Simulation summary

MgPt(CN)₂ [R3̄m] by r²SCAN => ρ 6.20 g/cm³, DOS at EF 0.089 per eV per atom
LuZr₅Ga₄ [P4/m] by r²SCAN => ρ 7.43 g/cm³, E_compound − E_competing phases 16 meV/atom, cohesive energy 5.01 eV per atom, DOS at EF 0.93 per eV per atom
orthorhombic nickel arsenate by r2SCAN+U => ρ 5.52 g/cm³, E_compound − E_competing phases -27 meV/atom [experiment: Ni3(AsO4)2 (xanthiosite, P21/c): density 5.47 g/cm³]
CdIn₂Se₄ (cadmium indium selenide) [I4̄2m] by r²SCAN => ρ 5.35 g/cm³, E_compound − E_competing phases -24 meV/atom, cohesive energy 3.02 eV per atom [experiment: CdIn2Se4 (tetragonal pseudocubic, P-42m): density 5.54 g/cm³]
EuMn₂Ge₂ [I4/mmm] by r²SCAN => ρ 6.99 g/cm³, E_compound − E_competing phases -134 meV/atom, cohesive energy 3.85 eV per atom, DOS at EF 0.44 per eV per atom
CsAu (cesium auride) [Fm3̄m] by r²SCAN => ρ 5.69 g/cm³, E_compound − E_competing phases 64 meV/atom, cohesive energy 2.35 eV per atom [experiment: CsAu (CsCl type, Pm-3m): density 7.065 g/cm³]
BiGaO3 [Cm] by r2SCAN+rVV10 => ρ 8.49 g/cm³, E_compound − E_competing phases 18 meV/atom, cohesive energy 4.57 eV per atom
Sr₄Mn₃SnO₁₂ [Im3̄m] by r2SCAN+U => ρ 5.91 g/cm³, E_compound − E_competing phases 56 meV/atom
Ti4ReOsPd2 [P4/mmm] by PBE => ρ 10.50 g/cm³, E_compound − E_competing phases 22 meV/atom, cohesive energy 6.17 eV per atom, DOS at EF 0.93 per eV per atom
LuPdGe₂ [Immm] by r²SCAN => ρ 9.45 g/cm³, E_compound − E_competing phases 57 meV/atom, cohesive energy 4.74 eV per atom, DOS at EF 0.33 per eV per atom
KPd₂P [P4/nmm] by r²SCAN => ρ 5.06 g/cm³, cohesive energy 3.49 eV per atom, DOS at EF 1.13 per eV per atom
TaRuP [Pnma] by PBE => ρ 12.22 g/cm³, E_compound − E_competing phases -143 meV/atom, cohesive energy 6.91 eV per atom, DOS at EF 0.23 per eV per atom
Y₄Fe₃C₃ [P4̄3n] by r²SCAN => ρ 4.94 g/cm³, E_compound − E_competing phases 79 meV/atom, cohesive energy 5.56 eV per atom, DOS at EF 0.48 per eV per atom
CoAlF₆ [R3̄], no spin by r2SCAN+U => ρ 4.03 g/cm³
La2Pd6Ge [Fm-3m] by r²SCAN => ρ 9.45 g/cm³, E_compound − E_competing phases 25 meV/atom, cohesive energy 4.86 eV per atom, DOS at EF 0.23 per eV per atom
PbBi₂Se₄ [R3̄m] by r²SCAN => ρ 7.44 g/cm³, cohesive energy 3.00 eV per atom
CsTaTe₃ [P6₃/mmc] by r²SCAN => ρ 6.20 g/cm³, E_compound − E_competing phases -68 meV/atom, DOS at EF 0.351 per eV per atom
Ho₅In₃ [I4/mcm] by r²SCAN => ρ 8.83 g/cm³, E_compound − E_competing phases 2 meV/atom, DOS at EF 0.70 per eV per atom
Tl2TeCl6 [Fm-3m] by r2SCAN+rVV10 => ρ 4.97 g/cm³, cohesive energy 2.71 eV per atom
Fe7V3O16 [Cm] by r2SCAN+U => ρ 4.77 g/cm³, E_compound − E_competing phases 62 meV/atom
K2B3H11 [Cm] by PBE => ρ 1.04 g/cm³, E_compound − E_competing phases 30 meV/atom, cohesive energy 3.14 eV per atom
CaNi₃Sn₂ [P6̄2m] by r²SCAN => ρ 7.14 g/cm³, E_compound − E_competing phases 3 meV/atom, cohesive energy 4.11 eV per atom, DOS at EF 0.40 per eV per atom
Ba(OH)₂ (barium hydroxide) [Cc] by r2SCAN+rVV10 => ρ 4.73 g/cm³, E_compound − E_competing phases 22 meV/atom, cohesive energy 4.48 eV per atom [experiment: Ba(OH)2 (phase not stated): density 4.5 g/cm³ (powder, relative density)]
CdI2-type FeBr2 [P-3m1] by r2SCAN+rVV10 => ρ 4.79 g/cm³, E_compound − E_competing phases -69 meV/atom, cohesive energy 3.33 eV per atom [experiment: density 4.64 g/cm³ (298 K), cohesive energy 3.09 eV per atom (heats of formation)]
SnBrCl [Amm2] by optB86b-vdW => ρ 4.76 g/cm³, E_compound − E_competing phases 18 meV/atom
MnI₂ (manganese(II) iodide) [Pbcn] by r2SCAN+U+rVV10 => ρ 5.15 g/cm³, E_compound − E_competing phases 63 meV/atom [experiment: MnI2 (P-3m1): density 5 g/cm³]
YRuZnH₆ [F4̄3m] by r²SCAN => ρ 5.49 g/cm³, cohesive energy 3.16 eV per atom, DOS at EF 0.49 per eV per atom
K₂Mn₃S₄ [P2/c] by r²SCAN => ρ 2.92 g/cm³, E_compound − E_competing phases -49 meV/atom, cohesive energy 3.88 eV per atom [experiment: K2Mn3S4 (orthorhombic): density 2.85 g/cm³ (single crystal, pycnometry)]
tetragonal sodium borohydride [P4₂/nmc] by PBE => ρ 1.12 g/cm³, cohesive energy 3.06 eV per atom [experiment: NaBH4 (Fm-3m): density 1074 kg/m³ (298 K)]
Hg₂PBrCl [C2/m] by r²SCAN => ρ 7.26 g/cm³, E_compound − E_competing phases 5 meV/atom, cohesive energy 1.89 eV per atom
CaBiOCl3 [Cmmm] by r2SCAN+rVV10 => ρ 4.35 g/cm³, cohesive energy 3.85 eV per atom
CaLaMgH₇ [I4mm] by r²SCAN => ρ 3.21 g/cm³, E_compound − E_competing phases 47 meV/atom, cohesive energy 2.92 eV per atom